intermetallic Cr<sub>3</sub>Fe in Cmcm, ε<sub>biax</sub> = -2.4% in the (001) plane by DFT-r2SCAN → average volume per atom 11.0 Å3/atom
ordered Hf<sub>0.6</sub>Ti<sub>0.4</sub>Se<sub>1.8</sub>Te<sub>0.2</sub> in P3m1 by r2SCAN+rVV10 → average volume per atom 24.6 Å3/atom